Computed values

* missing O atom near the interface of a GeO₂ film on Ge(110), z = 3.3 Å into a-GeO₂ (z = 0 at interface 1), bonding neighbors: 2 Ge: DFT-HSE06 (remark: one site in one model; shallow levels aren't counted) stable charge state throughout the Ge band gap 0.00 e